| crystal | space group | system | functional | result |
|---|---|---|---|---|
| Pd2Tl3 | P-3m1 | -2.4% (10-10) biaxial strain, out-of-plane dimension fixed | r2SCAN meta-GGA | average nearest-neighbor distance 2.767 Å; minimum first-shell coordination distance d_min of Pd 2.755 Å; largest Pd–ligand distance in the first coordination shell 3.168 Å |
| NiAu2In4 | R-3m | at the lattice parameters of PdAu2In4 | r2SCAN meta-GGA | average nearest-neighbor distance 2.694 Å; mean distance between the nickel site and the 8 closest atoms 2.695 Å |